Simulation summary

Within PBEsol+SOC, ScIrCoSi [F-43m] is found to have a magnetic moment per atom of 0.25 μ_B/atom.
Within DFT-LDA, Nb₄Ir₃Pt [P2/m, #10] is found to have a near-Fermi-level density of states (DOS, window half-width ≈ 0.2 eV) of 0.810 states/eV per atom.
Within LAK, Ba₂SrI₆ [P-62m, #189] is found to have a calculated bandgap of 3.35 eV.
Within HSE06+D3, oxygen (O) [P4₂/mnm, #136] (at p = 2 GPa) is found to have a ΔV/V_0 of -20.90 %.